DFT results

When neutral V_S (4-fold site) in triclinic MnCr2S4 (P-1, No. 2) (28-atom cell) is calculated with PBEsol+DMFT, the long-time d-shell moment in the paramagnet (maximum over sites) is 4.521 μB and the maximum equal-time d-shell moment is 4.579 μB.
When the (010) surface of orthorhombic YScGe2 (Pmc2_1, No. 26) (11.1 Å film) is calculated with DFT-PBEsol, the work function φ is 3.50 eV.
When hexagonal V2W (P6_3/mmc, No. 194) is calculated with MACE-MPA-0 (machine-learned potential), the bulk modulus is 211 GPa.
We ran DFT-r2SCAN on Zn substituting for Al in CaGa3Al (I4mm) (1 in 9) and found that its substitutional energy is -0.24 eV.
When tetragonal Pt5Ni3 (P4/mmm, No. 123) is calculated with DFT (LDA) (remark: doubtful: it includes the strain energy of another functional's geometry), the E_form is -0.06 eV/atom.
We ran HISS on the (110) surface of tetragonal Zr2MnRh (P4/mmm, No. 123) (6.8 Å film) (remark: doubtful) and found that its work function φ is 4.02 eV.
We ran GAM on the (10-11) surface of RhPd4 (R-3m) (9.4 Å film) (remark: doubtful: it includes the strain energy of another functional's geometry) and found that its surface energy σ is 1.39 J/m2.
We ran DFT-PBEsol on the (110) surface of cubic TiNb2Mo (Fm-3m, No. 225) (6.8 Å film) and found that its surface energy σ is 2.39 J/m2.
When orthorhombic Ba3Pb5 (Cmcm, No. 63) is calculated with DFT-r2SCAN, the density of states N(E) averaged over approximately EF ± 0.4 eV is 0.466 states/eV per atom.
When the (11-20) surface of La3N2S (P-3m1) (5.7 Å film) is calculated with optB88-vdW, the work function φ is 2.43 eV.
When orthorhombic Mg2AsN3 (Cmc2_1, No. 36) is calculated with DFT-HSE06, the calculated largest energy gap near the Fermi level is 4.156 eV and the calculated energy separation between the highest filled and lowest empty states is 4.156 eV.
We ran mBEEF on orthorhombic MnB4 (Pnnm, No. 58) and found that its net spin moment is 0.13 μ_B/atom.
When Lu_Sr in orthorhombic SrO2 (Cmcm, No. 63) (1 in 12) is calculated with r²SCAN+D3(BJ), the total spin magnetic moment of the cell is 1 μB and the largest atomic spin magnetic moment is 0.489 μB.
When Mo_P in monazite-type BiPO4 (1 in 4) is calculated with r²SCAN+rVV10, the substitutional energy is 2.85 eV.
When monoclinic Y3BiTe2 (C2/m, No. 12) is calculated with WC, the density of states N(E) averaged over approximately EF ± 0.4 eV is 0.508 states/eV per atom.
When Cu_Mg in tetragonal ordered Mg0.5Zn0.5S (P-4m2, No. 115) (1 in 8) is calculated with DFT (LDA) (remark: doubtful: it includes the strain energy of another functional's geometry), the substitutional energy is 2.83 eV.
We ran DFT-PBEsol on neutral v_V in orthorhombic Hf3VCN3 (Amm2, No. 38) (32-atom cell, from the pure elements) (remark: doubtful) and found that its defect formation energy is 2.77 eV.
When tetragonal TiPtPdAu (I-4m2, No. 119) is calculated with EAM (force field), the volume per atom is 16.1 Å³/atom.
We ran r²SCAN+SOC on the (100) surface of orthorhombic UBN (Cmcm, No. 63) (7.1 Å film) and found that its density of states N(E) averaged over approximately EF ± 0.2 eV is 1.675 states/eV per atom.
When a neutral Ge vacancy in CaRhGeSi2 (I4mm) (25-atom cell) is calculated with vdW-DF-cx, the density of states N(E) averaged over approximately EF ± 0.4 eV is 0.415 states/eV per atom.
When Au_Ag (4-fold site) in orthorhombic Sr2Ag3ZnAl4 (C222, No. 21) (1 in 9) is calculated with vdW-DF2, the density of states N(E) averaged over approximately EF ± 0.4 eV is 0.474 states/eV per atom.
When NbSi7N8O4 (P1) (close pair) is calculated with DFT-PBEsol (remark: doubtful: the cell isn't fully relaxed), the defect pairing energy (negative when pairing is favourable) is -1.224 eV.
When the (001) surface of orthorhombic V2MoGe6 (C222, No. 21) (19.7 Å film) is calculated with DFT-PBEsol, the density of states N(E) averaged over approximately EF ± 0.2 eV is 0.640 states/eV per atom, the spin polarisation in the vicinity of the Fermi level is -3.07 % and the largest atomic spin magnetic moment is 1.224 μB.
When the (10-11) surface of hexagonal TiCo6Si6 (P6/mmm, No. 191) (3.6 Å film) is calculated with DFT-r2SCAN, the net spin moment is 0.68 μ_B/atom.
We ran DFT-HSE06 on Cs2CaCd2O4 (C2/m) and found that its length of lattice vector a is 13.71 Å, its length of lattice vector b is 3.773 Å and its c-axis length is 9.595 Å.
We ran DFT-r2SCAN on P_Se (site 1 of 4) in 4M-YSeF (6.25% P) and found that its total spin magnetic moment of the cell is 1 μB and its largest atomic spin magnetic moment is 0.557 μB.
We ran MACE-MPA-0 (machine-learned potential) on monoclinic LaCoB2 (Cc, No. 9) and found that its bulk modulus is 130 GPa.
We ran PET-OMAD-S (machine-learned potential) on trigonal CaLa2Te3 (P-3m1, No. 164) and found that its E_form is -1.48 eV/atom.
We ran rVV10 on neutral V_Ni (11-fold site) in monoclinic Ta2Ni5 (C2/c, No. 15) (28-atom cell) and found that its density of states N(E) averaged over approximately EF ± 0.4 eV is 0.866 states/eV per atom.
When a 2D sheet of orthorhombic MoReS4 (Pmmn, No. 59) (2 layers) is calculated with DFT (LDA), the density of states N(E) averaged over approximately EF ± 0.2 eV is 0.499 states/eV per atom.
When orthorhombic Mn2Sn3Pb (Fmm2, No. 42) is calculated with PBEsol+DMFT, the long-time d-shell moment in the paramagnet (maximum over sites) is 2.510 μB and the maximum equal-time d-shell moment is 2.956 μB.
We ran WC on the (11-20) surface of rhombohedral Ba2Pt (R-3m, No. 166) (6.8 Å film) and found that its work function φ is 2.34 eV.